DFT results

Cs2SrCdCl6 (Fm-3m), neutral Cd_Sr center, 40-atom cell, chemical potentials of the pure elements
functional: r2SCAN+D4
remark: doubtful: it includes the strain energy of another functional's geometry
E_form: 4.4 eV

NaLuRuH6 (F-43m), neutral V_Na center, 36-atom cell, chemical potentials of the pure elements
functional: r2SCAN
E_form: 3.7 eV

Cu7Al (R-3m), (11-20) slab, 6.4 Å thick film
functional: PBEsol
surface energy σ: 1.7 J/m^2

TaWReS6, Cl_S center (next to 1 Re and 2 W) in a sheet, on 1 of 30 sublattice sites
functional: r2SCAN+rVV10
ΔE_sub: 1.1 eV

Ba3CaMg (Cmcm), neutral Mg vacancy, 30-atom cell, from the pure elements
functional: PBEsol
E_form: 0.9 eV

TaCuGa2 (P4/mmm), Nb_Ta center, on 1 of 8 sublattice sites
functional: HSE06
ΔE_sub: -0.5 eV

UCoGa5 (P4/mmm)
functional: PBEsol
density of states within about 0.4 eV of the Fermi energy: 0.931 states/eV per atom

RbCd4P2As (R-3m)
functional: SG4
bulk elastic modulus: 43 GPa